Calculated properties

Task: estimate the r2SCAN result for monoclinic Sc3Ti4WN8 (Cm, no. 8).
Answer: incompressibility 265 GPa

Q: What does G₀W₀@r²SCAN, with the vacuum from r²SCAN give for the monoclinic Cs3BaSrBiO6(0 0 1) surface (C2, no. 5) (remark: about 1.4 eV more on a face of like energy)?
A: The G₀W₀ ionization energy (IE) of the lowest-energy facet is 3.02 eV and the G0W0 electron affinity is -0.40 eV.

Q: What does r2SCAN give for TiAg2Al5 (I4/mmm)?
A: The formation enthalpy is -0.2 eV atom⁻¹.

Q: What does r2SCAN give for trigonal CsPd9Ag6S2 (P-3, no. 147)?
A: The volume per atom is 19 A^3/atom.

Task: estimate the r²SCAN+rVV10 result for Y4MnS7 (Cm).
Answer: incompressibility 80 GPa

Q: What does r2SCAN give for trigonal PdZr4Te8 (P-3m1, no. 164)?
A: The formation enthalpy is -1.0 eV atom⁻¹.

Task: estimate the r2SCAN result for orthorhombic Sc3Si2S (Pmma, no. 51) (remark: the magnetic order is undecided).
Answer: magnetization M 0.1 Bohr magnetons per atom

Task: estimate the r²SCAN+rVV10 result for Li2CdSiS4 (Pmn21).
Answer: formation enthalpy -1.1 eV atom⁻¹

Task: estimate the r2SCAN result for trigonal CdTi9S16 (P-3m1, no. 164) (remark: the magnetic order is undecided).
Answer: maximum on-site magnetic moment 0.09 μ_B, Js 0.02 T, magnitude of the spin polarisation P at the Fermi energy 11 % and ferromagnetic stabilization energy relative to the lowest competing magnetic order 0.5 meV per magnetic atom

Q: What does r2SCAN give for the tetragonal Pt4Si(1 1 8) surface (I4_1/amd, no. 141)?
A: The E_surf is 1.7 J m⁻².

Q: What does r²SCAN+U+rVV10 give for the triclinic TiF4(0 1 -1) surface (P1, no. 1)?
A: The E_surf is 0.3 J m⁻².

Q: What does r²SCAN+rVV10 give for rhombohedral K5TlBi4Se2S8 (R-3m, no. 166)?
A: The formation enthalpy is -0.9 eV atom⁻¹.

Q: What does r²SCAN+rVV10 give for BiInSe2 (P21/m) (orbitals: Bi In Se)?
A: The computed ΔE (lowest direct gap − fundamental gap, free-standing 1L) is 0.00 eV, the monolayer ionization potential is 4.35 eV, the vacuum level offset ΔE_vac between the two sides of an isolated layer is 0.00 eV, the computed bulk-to-monolayer band-gap widening is 0.65 eV and the areal magnetization of an isolated monolayer is 0 μB per nm².

Task: estimate the r²SCAN+U result for triclinic Mg8Mo16O31N (P1, no. 1).
Answer: calculated density 5.49 g/cm3 and E_compound − E_competing phases 14 meV/atom

Q: What does r2SCAN give for the orthorhombic VP2O7(0 1 0) surface (Fdd2, no. 43)?
A: The IP is 7.6 eV.

Q: What does r²SCAN+U give for the monoclinic GaCrO3(1 0 0) surface (C2/c, no. 15)?
A: The IP is 6.3 eV.

Q: What does r²SCANh give for Li2Sr3B26 (Cmmm)?
A: The formation enthalpy is -0.4 eV atom⁻¹.

Task: estimate the r2SCAN result for rhombohedral RbHf3TiN5 (R3m, no. 160).
Answer: incompressibility 177 GPa

Task: estimate the HSE06 result for In4Ga2O9 (C2/m).
Answer: magnetization M 0.0 Bohr magnetons per atom

Task: estimate the r²SCAN+rVV10 result for Ca3Y2Te6 (C2/m).
Answer: volume per atom 33 A^3/atom

Task: estimate the r2SCAN result for orthorhombic In2SnO5 (Pnma, no. 62).
Answer: incompressibility 178 GPa

Q: What does r²SCAN+rVV10 give for a neutral vacancy on the Ge sublattice in cubic KCu3Ge4Si3S12 (P-43n, no. 218) (germanium chemical potential at its upper limit)?
A: The defect formation energy is 2.0 eV.

Q: What does DD-r²SCANH with spin-orbit coupling give for LiSr2SiB3O9 (P63/m)?
A: The bandgap difference (lowest direct − fundamental, DD-r2SCANH) is 0.33 eV.

Q: What does r²SCAN+U give for the tetragonal PbNi6O7(0 0 1) surface (P4/nmm, no. 129)?
A: The E_surf is 0.1 J m⁻².